First-principles data

| formula | symmetry | case | theory | EA [eV] |
|---|---|---|---|---|
| Ba2Si | Fm-3m | (111) surface, 9.3 Å film | PBEsol | 1.87 |